Simulation summary

| crystal | space group | functional | energy above hull [meV/atom] | cohesive energy [eV/atom] | density [g/cm³] |
|---|---|---|---|---|---|
| AlSHSe | Cm | r2SCAN+rVV10 | 31 | 3.68 | 2.85 |